Calculated properties

rhombohedral Co2GeO4 [#166] by r2SCAN+U → Ge-site Vzz -0.108 ×10²¹ V/m², ηQ(Ge) 0.68, absolute value of eQV_zz/h at the germanium nucleus 0.510 MHz, highest NQR transition frequency for Ge 0.082 MHz
orthorhombic Zn5Ag2Y [#71] by r2SCAN meta-GGA → Y-site Vzz -5.12 ×10²¹ V/m², ηQ(Y) 0.69, Ag-site Vzz -6.97 ×10²¹ V/m², ηQ(Ag) 0.54
pyrite-type CuS2 by r2SCAN meta-GGA → Cu-site Vzz 0.33 ×10²¹ V/m², ηQ(Cu) 0.00, absolute value of eQV_zz/h at the copper nucleus 1.75 MHz, highest NQR transition frequency for Cu 0.877 MHz, S-site Vzz 17.8 ×10²¹ V/m², ηQ(S) 0.00
monoclinic Co2P2O7 [#14] by r2SCAN+U → Co-site Vzz -7.55 ×10²¹ V/m², ηQ(Co) 0.92, absolute value of eQV_zz/h at the cobalt nucleus 76.7 MHz, highest NQR transition frequency for Co 14.9 MHz, P-site Vzz 6.34 ×10²¹ V/m², ηQ(P) 0.13
Al2Se2S [C2/m] by r2SCAN+rVV10 → S-site Vzz 3.31 ×10²¹ V/m², ηQ(S) 0.91, absolute value of eQV_zz/h at the sulfur nucleus 5.56 MHz, highest NQR transition frequency for S 3.14 MHz
tetragonal In2LiAsSe2 [#119] by r2SCAN+rVV10 → Li-site Vzz -0.021 ×10²¹ V/m², ηQ(Li) 0.00, absolute value of eQV_zz/h at the lithium nucleus 0.020 MHz, highest NQR transition frequency for Li 0.010 MHz, In-site Vzz -3.23 ×10²¹ V/m², ηQ(In) 0.92
MnNi4 [Immm] by r2SCAN meta-GGA → Mn-site Vzz 0.75 ×10²¹ V/m², ηQ(Mn) 0.66, absolute value of eQV_zz/h at the manganese nucleus 6.02 MHz, highest NQR transition frequency for Mn 1.68 MHz
CsHg2S2Cl [Pmmn] by r2SCAN+rVV10 → Cs-site Vzz 11.8 ×10²¹ V/m², ηQ(Cs) 0.28, absolute value of eQV_zz/h at the cesium nucleus 0.981 MHz, highest NQR transition frequency for Cs 0.209 MHz, Cl-site Vzz 0.96 ×10²¹ V/m², ηQ(Cl) 0.70
orthorhombic Cu3Pd2Sr3 [#63] by r2SCAN meta-GGA → Pd-site Vzz 6.72 ×10²¹ V/m², ηQ(Pd) 0.43, absolute value of eQV_zz/h at the palladium nucleus 107 MHz, highest NQR transition frequency for Pd 31.1 MHz
monoclinic Nb3HfSc2N6 [#12] by r2SCAN meta-GGA → Sc-site Vzz -0.74 ×10²¹ V/m², ηQ(Sc) 0.37, absolute value of eQV_zz/h at the scandium nucleus 3.95 MHz, highest NQR transition frequency for Sc 0.834 MHz, Hf-site Vzz 5.80 ×10²¹ V/m², ηQ(Hf) 0.42
YAgGa5 [P4/mmm] by r2SCAN meta-GGA → Y-site Vzz -1.31 ×10²¹ V/m², ηQ(Y) 0.00, Ag-site Vzz -0.24 ×10²¹ V/m², ηQ(Ag) 0.00
Hf6PdSn2 [P-62m] by r2SCAN meta-GGA → Pd-site Vzz 17.5 ×10²¹ V/m², ηQ(Pd) 0.00, absolute value of eQV_zz/h at the palladium nucleus 279 MHz, highest NQR transition frequency for Pd 83.8 MHz, Sn-site Vzz 13.3 ×10²¹ V/m², ηQ(Sn) 0.00
tetragonal MnLa2BaSe5 [#140] by r2SCAN+rVV10 → Ba-site Vzz -2.37 ×10²¹ V/m², ηQ(Ba) 0.00, absolute value of eQV_zz/h at the barium nucleus 13.5 MHz, highest NQR transition frequency for Ba 6.76 MHz, La-site Vzz -3.61 ×10²¹ V/m², ηQ(La) 0.31
KCaRhCl6 [P-31c] by r2SCAN+rVV10 → K-site Vzz -0.73 ×10²¹ V/m², ηQ(K) 0.00, absolute value of eQV_zz/h at the potassium nucleus 1.06 MHz, highest NQR transition frequency for K 0.530 MHz, Ca-site Vzz 1.58 ×10²¹ V/m², ηQ(Ca) 0.00
cubic YB12 [#225] by r2SCAN meta-GGA → Y-site Vzz 0.00 ×10²¹ V/m², B-site Vzz 1.13 ×10²¹ V/m², ηQ(B) 0.91, absolute value of eQV_zz/h at the boron nucleus 1.11 MHz, highest NQR transition frequency for B 0.625 MHz
monoclinic CoTi2P [#11] by r2SCAN meta-GGA → Co-site Vzz -1.37 ×10²¹ V/m², ηQ(Co) 0.11, absolute value of eQV_zz/h at the cobalt nucleus 13.9 MHz, highest NQR transition frequency for Co 2.99 MHz, P-site Vzz 0.82 ×10²¹ V/m², ηQ(P) 0.21
monoclinic SnRu2La6 [#12] by r2SCAN meta-GGA → Ru-site Vzz 11.4 ×10²¹ V/m², ηQ(Ru) 0.33, absolute value of eQV_zz/h at the ruthenium nucleus 127 MHz, highest NQR transition frequency for Ru 37.3 MHz, Sn-site Vzz -4.63 ×10²¹ V/m², ηQ(Sn) 0.49
tetragonal Al9Co2Sr [#141] by r2SCAN meta-GGA → Sr-site Vzz -2.64 ×10²¹ V/m², ηQ(Sr) 0.00, absolute value of eQV_zz/h at the strontium nucleus 19.5 MHz, highest NQR transition frequency for Sr 3.24 MHz, Co-site Vzz 1.19 ×10²¹ V/m², ηQ(Co) 0.24
triclinic Nb4Ta4Mn4MgO24 [#1] by r2SCAN+U → Mg-site Vzz 0.49 ×10²¹ V/m², ηQ(Mg) 0.49, absolute value of eQV_zz/h at the magnesium nucleus 2.36 MHz, highest NQR transition frequency for Mg 0.679 MHz
tetragonal Pd5Mg2Sb2 [#123] by r2SCAN meta-GGA → Sb-site Vzz 13.8 ×10²¹ V/m², ηQ(Sb) 0.00, absolute value of eQV_zz/h at the antimony nucleus 181 MHz, highest NQR transition frequency for Sb 54.3 MHz
SmMnO3 [Pnma] by r2SCAN+U → Mn-site Vzz -0.82 ×10²¹ V/m², ηQ(Mn) 0.38, absolute value of eQV_zz/h at the manganese nucleus 6.53 MHz, highest NQR transition frequency for Mn 1.91 MHz
YNiGe [Pnma] by r2SCAN meta-GGA → Y-site Vzz 1.66 ×10²¹ V/m², ηQ(Y) 0.52, Ni-site Vzz 3.15 ×10²¹ V/m², ηQ(Ni) 0.79, absolute value of eQV_zz/h at the nickel nucleus 12.3 MHz, highest NQR transition frequency for Ni 6.78 MHz
Sr3Pd2Sn2 [Pbcm] by r2SCAN meta-GGA → Pd-site Vzz 13.9 ×10²¹ V/m², ηQ(Pd) 0.36, absolute value of eQV_zz/h at the palladium nucleus 221 MHz, highest NQR transition frequency for Pd 64.8 MHz
Fr2TlLuF6 [Fm-3m] by r2SCAN meta-GGA → Fr-site Vzz 0.00 ×10²¹ V/m², Tl-site Vzz 0.00 ×10²¹ V/m², Lu-site Vzz 0.00 ×10²¹ V/m², F-site Vzz 1.61 ×10²¹ V/m², ηQ(F) 0.00
K2MgZn3F12 [R-3m] by r2SCAN meta-GGA → K-site Vzz 0.02 ×10²¹ V/m², Mg-site Vzz 0.69 ×10²¹ V/m², ηQ(Mg) 0.00, absolute value of eQV_zz/h at the magnesium nucleus 3.30 MHz, highest NQR transition frequency for Mg 0.990 MHz, Zn-site Vzz -0.99 ×10²¹ V/m²
orthorhombic NpCdCsSe3 [#63] by r2SCAN+rVV10 → Cs-site Vzz 3.80 ×10²¹ V/m², ηQ(Cs) 0.24, absolute value of eQV_zz/h at the cesium nucleus 0.316 MHz, highest NQR transition frequency for Cs 0.067 MHz, Cd-site Vzz -7.52 ×10²¹ V/m², ηQ(Cd) 0.05
tetragonal Al4ZnAg3La2 [#115] by r2SCAN meta-GGA → La-site Vzz 6.22 ×10²¹ V/m², ηQ(La) 0.27, absolute value of eQV_zz/h at the lanthanum nucleus 31.0 MHz, highest NQR transition frequency for La 6.60 MHz, Zn-site Vzz -3.46 ×10²¹ V/m², ηQ(Zn) 0.00
cubic ScY3O [#221] by r2SCAN meta-GGA → O-site Vzz -0.65 ×10²¹ V/m², ηQ(O) 0.00, absolute value of eQV_zz/h at the oxygen nucleus 0.403 MHz, highest NQR transition frequency for O 0.121 MHz
monoclinic InNbP2O8 [#12] by r2SCAN meta-GGA → In-site Vzz -3.38 ×10²¹ V/m², ηQ(In) 0.30, absolute value of eQV_zz/h at the indium nucleus 63.1 MHz, highest NQR transition frequency for In 10.4 MHz, Nb-site Vzz -3.18 ×10²¹ V/m², ηQ(Nb) 0.83
hexagonal NiGe [#191] by r2SCAN meta-GGA → Ni-site Vzz -3.51 ×10²¹ V/m², ηQ(Ni) 0.40, absolute value of eQV_zz/h at the nickel nucleus 13.8 MHz, highest NQR transition frequency for Ni 7.06 MHz
Mn3Sn [Pm-3n] by r2SCAN meta-GGA → Mn-site Vzz -5.72 ×10²¹ V/m², ηQ(Mn) 0.00, absolute value of eQV_zz/h at the manganese nucleus 45.6 MHz, highest NQR transition frequency for Mn 13.7 MHz, Sn-site Vzz 2.89 ×10²¹ V/m², ηQ(Sn) 0.25
tetragonal Pd9Mg2Sc [#123] by r2SCAN meta-GGA → Sc-site Vzz -0.28 ×10²¹ V/m², ηQ(Sc) 0.00, absolute value of eQV_zz/h at the scandium nucleus 1.50 MHz, highest NQR transition frequency for Sc 0.322 MHz, Mg-site Vzz 0.01 ×10²¹ V/m²